* Cu2CdSnTe4(103) [I-42m] covered by diplatinum silicide (100) [I4/mmm]: r²SCAN+rVV10 (remark: this method failed a lab check: work of separation) separation work 1.45 J m⁻²
* silver indium selenide (101) [I-42d] covered by lead(II) oxide (100) [Pbcm]: r²SCAN+rVV10 separation work 0.260 J m⁻², minimum atom–atom distance between film and substrate 3.02 Å, potential step due to the interface dipole -0.382 eV
* zirconium trisulfide (001) [P21/m] covered by HoNiSb(110) [F-43m]: r²SCAN+rVV10 separation work 1.32 J m⁻², minimum atom–atom distance between film and substrate 2.23 Å, potential step due to the interface dipole -1.27 eV
* cubic BaTiO3: TASK calculated energy gap 2.55 eV [measured: band gap = 3.41 eV (thermal gap from high-temperature equilibrium conductivity (above 600 C), conductivity minimum vs PO2)]
* 1L-PbFI/1L-platinum diselenide: r²SCAN+rVV10 with HSE06 band edges (remark: this method failed a lab check: barrier for holes) ΔEv (bottom layer relative to the top layer) 1.17 eV
* magnesium aluminate (100) [Fd-3m] with a nickel oxide (100) [Fm-3m] overlayer: r²SCAN+rVV10 with HSE06 band edges ΔEv (film relative to the substrate) 2.49 eV, ΔEc (film relative to the substrate) -0.153 eV
* Cu on AlGaAs2(110): r2SCAN interfacial energy σ 1.13 J m⁻²
* yttrium scandate (100) [Pnma] covered by lanthanum hafnate (110) [Fd-3m]: r²SCAN+rVV10 separation work 1.17 J m⁻², minimum atom–atom distance between film and substrate 2.13 Å, potential step due to the interface dipole -0.118 eV
* Ba4Cu2Sc2O9 (space group Fmmm): r2SCAN rigidity modulus 48 GPa, modulus of elasticity in tension 124 GPa
* barium stannate (110) [Pm-3m] with a LiTa3O8(110) [C2/c] overlayer: r²SCAN+rVV10 with HSE06 band edges ΔEv (film relative to the substrate) -0.515 eV, ΔEc (film relative to the substrate) 1.81 eV
* calcium oxide (100) [Fm-3m] covered by tetrapalladium sulfide (100) [P-421c]: r²SCAN+rVV10 (remark: this method failed a lab check: work of separation) separation work 1.43 J m⁻²
* Pm-3m ThTe(111) on P63/mmc MoS2(0001): r²SCAN+rVV10 (remark: this method failed a lab check: work of separation) separation work 1.65 J m⁻²
* Pnma MoO3(100) on Fm-3m KF(100): r²SCAN+rVV10 separation work 0.175 J m⁻², minimum atom–atom distance between film and substrate 2.87 Å, potential step due to the interface dipole 0.704 eV
* 1L-hafnium triselenide/1L-molybdenum disulfide: HSE06 with r²SCAN's spin-orbit shift calculated bandgap of the bottom layer 2.07 eV, calculated bandgap of the top layer 1.05 eV
* Pm-3m YMg(110) on P21/m Bi2In4S9(100): r²SCAN+rVV10 (remark: this method failed a lab check: work of separation) separation work 2.50 J m⁻²
* Ga4BiAs3 (gallium bismuth arsenide) (space group #215): r²SCAN+rVV10 K0 64 GPa
* InGaP2(100) [P-4m2] [zincblende (110)] with a gallium oxide (100) [C2/m] overlayer: r²SCAN+rVV10 with HSE06 band edges ΔEv (film relative to the substrate) -2.47 eV, ΔEc (film relative to the substrate) -0.0817 eV
* Fm-3m Al(110) on Pnma Bi2S3(100): r²SCAN+rVV10 (remark: this method failed a lab check: work of separation) separation work 0.632 J m⁻²
* CaI2 on GeI2: r²SCAN+rVV10 with HSE06 band edges ΔEc (top layer relative to the bottom layer) 1.16 eV
* magnesium germanium phosphide (110) [I-42d] covered by niobium(100) [Im-3m]: r²SCAN+rVV10 minimum atom–atom distance between film and substrate 2.47 Å, potential step due to the interface dipole -1.01 eV
* lanthanum disilicate (011) [P21/c] covered by tungsten(110) [Im-3m]: r²SCAN+rVV10 minimum atom–atom distance between film and substrate 2.05 Å, potential step due to the interface dipole 3.91 eV
* copper gallium sulfide (110) [I-42d] with a magnesium germanide (110) [Fm-3m] overlayer, fit 2: r²SCAN+rVV10 with HSE06 band edges ΔEv (film relative to the substrate) 0.818 eV, ΔEc (film relative to the substrate) -0.945 eV
* silica(01-11) [P3221] covered by bismuth(01-12) [R-3m]: r²SCAN+rVV10 minimum atom–atom distance between film and substrate 2.15 Å, potential step due to the interface dipole -1.04 eV
* F-43m ZnSe(100) on I4/mmm Sr3Ti2O7(001): r²SCAN+rVV10 with HSE06 band edges ΔEv (film relative to the substrate) 1.52 eV, ΔEc (film relative to the substrate) 0.412 eV
* P63/mmc Sr(0001) on P21/c LaVO4(001): r²SCAN+rVV10 (remark: this method failed a lab check: work of separation) separation work 1.38 J m⁻²
* barium zirconate (110) [Pm-3m] with a germanium telluride (11-20) [R3m] overlayer, fit 2: r²SCAN+rVV10 with HSE06 band edges ΔEv (film relative to the substrate) 3.79 eV, ΔEc (film relative to the substrate) -0.186 eV
* P63/mmc Mg(10-11) on Pmmn Ag3Sn(001): r²SCAN+rVV10 separation work 1.67 J m⁻², minimum atom–atom distance between film and substrate 2.73 Å, contact potential difference -0.517 eV
* WSeS on GeSe: r²SCAN+rVV10 with HSE06 band edges ΔEc (top layer relative to the bottom layer) -0.785 eV
* barium stannate (100) [Pm-3m] covered by YCuO2(11-20) [P63/mmc]: r²SCAN+rVV10 separation work 1.76 J m⁻², minimum atom–atom distance between film and substrate 2.08 Å, potential step due to the interface dipole -0.225 eV
* CaPdF6(01-12) [R-3] with a molybdenum disulfide (0001) [P63/mmc] overlayer: r²SCAN+rVV10 with HSE06 band edges ΔEv (film relative to the substrate) 3.80 eV, ΔEc (film relative to the substrate) 0.807 eV
* Fm-3m Au(111) on P-3m1 PtS2(0001): r²SCAN+rVV10 minimum atom–atom distance between film and substrate 2.46 Å, potential step due to the interface dipole -0.0263 eV
* Cr(110) on BaWO4(101) (scheelite structure): r²SCAN+rVV10 interface distance d_int 1.44 Å